Simulation summary

Formula	Symmetry	System	Method	Remark	Result	observed
MoOBr4	P1	-	r2SCAN+rVV10	-	cell parameter a 3.928 angstrom; unit-cell parameter b 6.590 angstrom; lattice parameter c 6.590 angstrom; ρ 4.609 g cm⁻³; mean nearest-neighbor separation 2.212 angstrom; mean shortest distance from Br to any other atom 2.463 angstrom	-
ZrGaAl2	P4/mmm	-	r²SCAN	-	cell parameter a 4.069 angstrom; lattice parameter c 4.090 angstrom	-
melanothallite (Cu<sub>2</sub>OCl<sub>2</sub>)	-	S<sub>Cl</sub> defect, x_S = 25%	r²SCAN	doubtful	cell parameter a 7.941 angstrom; unit-cell parameter b 9.243 angstrom	-
CdCu<sub>2</sub>GeSSe<sub>3</sub>	Cm, monoclinic	-	HSE06	-	cell parameter a 8.075 angstrom; unit-cell parameter b 8.110 angstrom; lattice parameter c 6.792 angstrom; ρ 5.359 g cm⁻³; mean nearest-neighbor separation 2.355 angstrom; average distance from Cd to its 4 nearest neighbors 2.641 angstrom	-
Cu2GeS3	Imm2	Na substituting for Cu, 25% Na	r²SCAN	-	cell parameter a 3.775 angstrom; unit-cell parameter b 11.47 angstrom; lattice parameter c 5.453 angstrom; average of the 4 shortest interatomic distances from the doping site 2.625 angstrom; relative change in volume per atom 7.545 %	-
AlMn<sub>2</sub>B<sub>2</sub> MAB phase	Cmmm, orthorhombic	Pd<sub>Al</sub> defect, 1 out of 5	r²SCAN	doubtful	cell parameter a 2.940 angstrom; unit-cell parameter b 11.13 angstrom; lattice parameter c 3.009 angstrom; average of the 2 shortest interatomic distances from the doping site 2.234 angstrom; relative change in volume per atom 10.54 %	-
Zr2CuP	Amm2	-	r²SCAN	-	cell parameter a 3.668 angstrom; unit-cell parameter b 3.725 angstrom; lattice parameter c 10.01 angstrom	-
LaFe4Cu3O12	Im-3	-	r²SCAN	doubtful	cell parameter a 7.343 angstrom	a = 7.429 Å (cubic AA'3B4O12-type perovskite)
ZrHf<sub>3</sub>SSe<sub>7</sub>	P3m1, trigonal	Bi<sub>Se</sub> defect (site 7 of 7), 1 out of 21	r2SCAN+D3(BJ)	-	cell parameter a 3.738 angstrom; lattice parameter c 24.88 angstrom; average of the 3 shortest interatomic distances from the doping site 3.000 angstrom; relative change in volume per atom 0.651 %	-
V<sub>2</sub>HfB<sub>6</sub>	P-31m, trigonal	C<sub>B</sub> defect, 1 out of 18	r²SCAN	-	cell parameter a 5.226 angstrom; lattice parameter c 3.235 angstrom; average of the 3 shortest interatomic distances from the doping site 1.686 angstrom; relative change in volume per atom -0.391 %	-
In6GaAs2Sb5	R3m	Al substituting for In (site 4 of 6), 16.7% Al	r²SCAN	-	cell parameter a 4.470 angstrom; lattice parameter c 76.71 angstrom; average of the 4 shortest interatomic distances from the doping site 2.700 angstrom; relative change in volume per atom -2.670 %	-
WO2F2	-	sheet	GGA-PBEsol	doubtful	cell parameter a 3.725 angstrom; unit-cell parameter b 6.622 angstrom	-
kesterite SnZnCu<sub>2</sub>Se<sub>4</sub>	-	Y<sub>Sn</sub> defect, 1 out of 4	r²SCAN	-	cell parameter a 5.691 angstrom; lattice parameter c 11.53 angstrom; average of the 4 shortest interatomic distances from the doping site 2.712 angstrom; relative change in volume per atom 0.950 %	-
ScS	P6<sub>3</sub>/mmc, hexagonal	In<sub>Sc</sub> defect, 1 out of 16	r²SCAN	-	cell parameter a 3.670 angstrom; lattice parameter c 12.53 angstrom; average of the 6 shortest interatomic distances from the doping site 2.790 angstrom; relative change in volume per atom 2.929 %	-
L10 FePt	P4/mmm	In substituting for Pt, 1 in 16	r²SCAN	-	cell parameter a 2.731 angstrom; lattice parameter c 3.766 angstrom; average of the 12 shortest interatomic distances from the doping site 2.764 angstrom; relative change in volume per atom 1.039 %	-
PdPt<sub>2</sub>Fe<sub>6</sub>Mn<sub>3</sub>	Pmm2, orthorhombic	Al<sub>Pt</sub> defect (next to 6 Fe, 6 Mn, 1 Pd and 1 Pt), 1 out of 4	r²SCAN	-	cell parameter a 4.128 angstrom; unit-cell parameter b 4.176 angstrom; lattice parameter c 9.354 angstrom; average of the 14 shortest interatomic distances from the doping site 2.770 angstrom; relative change in volume per atom -1.455 %	-
Ti<sub>3</sub>Hf<sub>2</sub>Si<sub>4</sub>	P2<sub>1</sub>/c, monoclinic	Zr<sub>Hf</sub> defect, 1 out of 8	r²SCAN	-	cell parameter a 6.787 angstrom; unit-cell parameter b 6.779 angstrom; lattice parameter c 6.599 angstrom; average of the 7 shortest interatomic distances from the doping site 2.816 angstrom; relative change in volume per atom 0.251 %	-
alpha-P<sub>3</sub>N<sub>5</sub>	C2/c, monoclinic	As<sub>P</sub> defect (site 2 of 2), x_As = 16.7%	HSE06	-	cell parameter a 8.220 angstrom; unit-cell parameter b 5.922 angstrom; lattice parameter c 9.229 angstrom; average of the 4 shortest interatomic distances from the doping site 1.763 angstrom; relative change in volume per atom 2.517 %	-
Mg3CdZn2Te6	Cm	-	r²SCAN	-	cell parameter a 19.64 angstrom; unit-cell parameter b 4.489 angstrom; lattice parameter c 9.019 angstrom; ∠(a, c) of the conventional cell 103.5 degrees	-
YZr4N4	I4/m	C substituting for N, 1 in 16	r²SCAN	-	cell parameter a 7.440 angstrom; lattice parameter c 4.581 angstrom; average of the 6 shortest interatomic distances from the doping site 2.315 angstrom; relative change in volume per atom 0.566 %	-
ordered BaSe<sub>0.25</sub>Te<sub>0.75</sub>	Cmmm, orthorhombic	P<sub>Se</sub> defect, 1 out of 4	r²SCAN	-	cell parameter a 9.828 angstrom; unit-cell parameter b 13.91 angstrom; lattice parameter c 4.935 angstrom; average of the 6 shortest interatomic distances from the doping site 3.408 angstrom; relative change in volume per atom -0.039 %	-
Sn<sub>3</sub>TiS<sub>4</sub>Se<sub>4</sub>	Pm, monoclinic	Al<sub>Sn</sub> defect (site 3 of 3), 1 out of 6	r2SCAN+D3(BJ)	-	cell parameter a 6.336 angstrom; unit-cell parameter b 3.608 angstrom; lattice parameter c 12.18 angstrom; average of the 6 shortest interatomic distances from the doping site 2.516 angstrom; relative change in volume per atom -2.380 %	-
ScSe2	P-1	-	HSE06+D3	-	cell parameter a 3.850 angstrom; unit-cell parameter b 6.043 angstrom; lattice parameter c 7.117 angstrom; ρ 4.411 g cm⁻³; mean nearest-neighbor separation 2.553 angstrom; average spacing between adjacent layers 5.625 angstrom	-
SnSi<sub>3</sub>C<sub>2</sub>Ge<sub>2</sub>	Fmm2, orthorhombic	-	r²SCAN	-	cell parameter a 6.436 angstrom; unit-cell parameter b 7.680 angstrom; lattice parameter c 10.62 angstrom	-
Ga<sub>12</sub>FeMn	Amm2, orthorhombic	Zn<sub>Ga</sub> defect (next to 1 Fe and 10 Ga), 1 out of 24	r²SCAN	-	cell parameter a 8.876 angstrom; unit-cell parameter b 7.417 angstrom; lattice parameter c 6.492 angstrom; average of the 11 shortest interatomic distances from the doping site 2.749 angstrom; relative change in volume per atom -0.354 %	-
stannite Cu2CdSiTe4	I-42m	As substituting for Te, 1 in 16	r²SCAN	-	cell parameter a 6.099 angstrom; lattice parameter c 11.86 angstrom; average of the 4 shortest interatomic distances from the doping site 2.419 angstrom; relative change in volume per atom -1.562 %	-
Cu<sub>7</sub>Ag	Cmmm, orthorhombic	In<sub>Ag</sub> defect, 1 out of 4	r²SCAN	-	cell parameter a 5.195 angstrom; unit-cell parameter b 10.39 angstrom; lattice parameter c 3.649 angstrom; average of the 12 shortest interatomic distances from the doping site 2.653 angstrom; relative change in volume per atom 0.904 %	-
A15 AuTi<sub>3</sub>	-	Ca<sub>Ti</sub> defect, 1 out of 24	r²SCAN	-	cell parameter a 5.123 angstrom; average of the 14 shortest interatomic distances from the doping site 3.046 angstrom; relative change in volume per atom 2.155 %	-
SrMg2Zn2Ge2	R-3m	Sb substituting for Ge, 1 in 8	GGA-PBEsol	-	cell parameter a 4.466 angstrom; lattice parameter c 25.20 angstrom; average of the 10 shortest interatomic distances from the doping site 3.107 angstrom; relative change in volume per atom 2.790 %	-
ordered Hg<sub>0.5</sub>Zn<sub>0.5</sub>Se	P-4m2, tetragonal	Br<sub>Se</sub> defect, 1 out of 16	r²SCAN	-	cell parameter a 4.182 angstrom; lattice parameter c 6.061 angstrom; average of the 4 shortest interatomic distances from the doping site 2.878 angstrom; relative change in volume per atom 2.264 %	-
CoRhScSi<sub>2</sub>	I-4m2, tetragonal	-	r²SCAN	-	cell parameter a 3.861 angstrom; lattice parameter c 9.709 angstrom; ρ 6.034 g cm⁻³; mean nearest-neighbor separation 2.435 angstrom; closest atom–atom distance 2.301 angstrom	-
Ac1 Ba1 I1 O2	No. 107	-	r²SCAN	-	cell parameter a 4.359 angstrom; lattice parameter c 14.41 angstrom; ρ 6.346 g cm⁻³; mean nearest-neighbor separation 2.743 angstrom; average distance from Ac to its 4 nearest neighbors 2.414 angstrom	-